Compound; Case; Theory; Product-state bond length of the newly formed Si–Ge bond [angstrom]; Product-state bond length of the newly formed H–Ge bond [angstrom]
H/Ge(001)-(2×1), H-covered everywhere but the reaction site; reaction Si3H8(g) → Si3H7* + H* (dissociative adsorption) at the two atoms of one dimer (bare Ge and bare Ge), 2.56 nm² cell; r²SCAN+rVV10; 2.38; 1.54